DFT results

| compound | symmetry | system | functional | remark | result |
|---|---|---|---|---|---|
| (100)-oriented beta-GaAlO3 surface | No. 12 | 17.7 Å thick film | DFT (PBE) | - | electron affinity (EA) 3.8 eV |
| MoSeS | - | 2D sheet | PW91 | doubtful: it includes the strain energy of another functional's geometry | alloy formation energy referenced to the corresponding MoS2 and MoSe2 sheets -3.776 meV per atom |